Computed values

r2SCAN run on Zr2TiS3Se3, substitutional Ta on the Zr site (TaZr) (next to 3 S and 3 Se) in a sheet, 1/6 substitution finished: electron work function = 5.40 eV
vdW-DF3-opt1 run on trigonal MgLaAu2Zn2(11-20) surface in P-3m1, t_film = 6.7 Å finished: electron work function = 4.07 eV
r2SCAN+SOC run on orthorhombic La3Cu(100) surface in Imm2, t_film = 3.6 Å finished: electron work function = 2.84 eV
LDA run on orthorhombic Nb6WMo5(001) surface in Immm, t_film = 13.6 Å finished: electron work function = 4.35 eV
HSE06 run on Nb6VPt in I4/mmm, (100) surface, 6.8 Å film finished: electron work function = 4.50 eV
PBEsol run on monoclinic Ca2RuSi2(001) surface in C2/m, t_film = 8.8 Å finished: electron work function = 3.06 eV
TASK run on rhombohedral Pd3S2(0001) surface in R32, t_film = 10.3 Å finished: electron work function = 5.43 eV
HSE06 run on Sc4PdIn3, slab cut parallel to the (110) plane, with a thickness of about 9 Å, orientation given in the ordered crystal's own axes finished: electron work function = 3.79 eV